Calculated properties

Task: estimate the r²SCAN result for Ca₂PaN₃ (space group Immm).
Answer: field gradient Vzz (Ca) -2.24 ×10²¹ V/m², field gradient's asymmetry (Ca) 0.41, quadrupole coupling size (Ca) 2.21 MHz, highest NQR line (Ca) 0.465 MHz, field gradient Vzz (Pa) -44.5 ×10²¹ V/m² and field gradient's asymmetry (Pa) 0.38